DFT results

L21 Co2ZnGe, double counting: fixed, bands: pbesol, kelvin: 600; PBEsol+DMFT at 600 K with a fixed double counting; spectral weight on magnetic ions normalised to the total at the poorer edge of the DMFT energy gap, assigned 0 if there is no gap or a broad band sets it 0.00 %